Simulation summary

(H3O)Cl3 (Cm) by r²SCAN+D4 => crystallographic density D_x 1.80 g/cm^3, signed distance to the hull of all other phases (positive above) 31 meV per atom
KTbTe4 (potassium terbium telluride) (P4/nbm) by DFT (r2SCAN) => V/N 34.5 Å³/atom
K6Te5 (R-3) by DFT-PBE => V/N 45.6 Å³/atom
SrTh4O9 (I-4) by DD-r²SCANH with spin-orbit coupling => difference between the lowest direct and fundamental band gaps (E_dir − E_g) in DD-r2SCANH 0.17 eV
KMnS2 (I-42d) by DFT-PBE => maximum local magnetic moment 2.93 μ_B, saturation magnetization 0.00 T, magnitude of the spin polarisation of the Fermi-level density of states 0.0 %, min(E_non-FM) − E_FM -120 meV per magnetic atom
BaBeHBr3 (P21/c) by HSE06+D3 => theoretical band-gap energy 5.21 eV
ZrNiH (zirconium nickel hydride) (Cmcm) by DFT-PBE => crystallographic density D_x 7.20 g/cm^3, signed distance to the hull of all other phases (positive above) 69 meV per atom, atomization energy per atom 4.86 eV atom⁻¹, electronic DOS g(E_F) 0.51 per eV per atom
NpRu2Si2 (neptunium ruthenium silicide) (I4/mmm) by DFT (r2SCAN) => crystallographic density D_x 9.81 g/cm^3, signed distance to the hull of all other phases (positive above) -156 meV per atom, atomization energy per atom 6.12 eV atom⁻¹, electronic DOS g(E_F) 0.51 per eV per atom
Na2PbCl6 (sodium lead chloride) (P21/c) by r²SCAN+rVV10 => magnetic moment per atom 0.00 μ_B/atom
KLi(ClO4)2 (P-3) by hybrid DFT (HSE06) => magnetic moment per atom 0.00 μ_B/atom
Ni2Zr3S6 (nickel zirconium sulfide) (R3) by hybrid DFT (HSE06) => theoretical direct band gap 1.34 eV
Li2AlCrS4 (lithium aluminum chromium sulfide) (P-3m1) by DFT-PBE => maximum local magnetic moment 2.56 μ_B, saturation magnetization 0.00 T, min(E_non-FM) − E_FM -38 meV per magnetic atom
CuAu3 (Pm-3m) by DFT (r2SCAN) => heat of formation -0.02 eV atom⁻¹; vs observed: CuAu3 (phase not stated): formation enthalpy = -16.1 kJ/mol (298 K)
LiMg2AlO4 (lithium magnesium aluminum oxide) (Fmmm) by hybrid DFT (HSE06) => theoretical direct band gap 7.22 eV
LuNbCo2Si6 (Amm2) by a learned potential, which relaxed it where DFT didn't => volume after relaxation with a machine-learning potential only 14.72 Å³/atom, ΔE_f (MLIP-only relaxation) -0.470 eV atom⁻¹, energy above hull (E_hull) from relaxation with only a machine learning interatomic potential 118 meV per atom
monazite-type CaSO4 by DFT (r2SCAN) => magnetic moment per atom 0.00 μ_B/atom
Ba3SiO3 (I-42m) by G0W0 with the Wannier-Mott model (from r²SCAN) (remark: with the binding by the Wannier-Mott model) => theoretical optical gap E_opt from G_0W_0 plus the Bethe-Salpeter equation 1.40 eV
KCuGaO3 (potassium copper gallium oxide) (C2/c) by DFT (r2SCAN) => theoretical direct band gap 1.51 eV
ScTc3C (scandium technetium carbide) (Pm-3m) by DFT (r2SCAN) => theoretical band-gap energy 0.00 eV
Ba-Ca-Bi compound BaCa2Bi2 (P-3m1) by DD-r²SCANH with spin-orbit coupling => theoretical band-gap energy 1.54 eV
KRh6Ge4 (potassium rhodium germanide) (P-6m2) by DFT (r2SCAN) => heat of formation -0.48 eV atom⁻¹
VBrCl2 (C2/c) by r²SCAN+U => V/N 25.4 Å³/atom
BiAlO4 (I41md) by DFT (r2SCAN) => crystallographic density D_x 7.39 g/cm^3, signed distance to the hull of all other phases (positive above) 97 meV per atom, atomization energy per atom 4.72 eV atom⁻¹
HgGaI3Br (P-1) by optB86b-vdW => V/N 36.6 Å³/atom
NbO2Cl (P21/m) by r²SCAN+rVV10 => exfoliation energy 11.0 meV/Å^2, monolayer electron affinity 5.41 eV
NbVO4 (I41md), transition: Curie by r²SCAN+rVV10 fit to orders, Monte Carlo => Curie point from a fit to magnetic orderings 120 K
RbBr3 (rubidium bromide) (Pnma) by r²SCAN+rVV10 => shear modulus G 6 GPa, Young's modulus 15 GPa
Fe-Co-Cu compound Fe6Co9Cu (Pm-3m) by DFT (r2SCAN) => magnetic moment per atom 2.13 μ_B/atom
KAg2VSe4 (potassium silver vanadium selenide) (I-42m) by DFT-PBE => heat of formation -0.54 eV atom⁻¹
K5Na3S4 (potassium sodium sulfide) (P-42m) by HSEsol => theoretical direct band gap 3.44 eV, crystallographic density D_x 2.03 g/cm^3, signed distance to the hull of all other phases (positive above) 39 meV per atom
AlCrVS4 (aluminum chromium vanadium sulfide) (Imma) by DFT (r2SCAN) => magnetic moment per atom 0.00 μ_B/atom
CaMg4CdP4 (calcium magnesium cadmium phosphide) (P-3m1) by r²SCAN+rVV10 => crystallographic density D_x 3.00 g/cm^3, signed distance to the hull of all other phases (positive above) 43 meV per atom, atomization energy per atom 3.33 eV atom⁻¹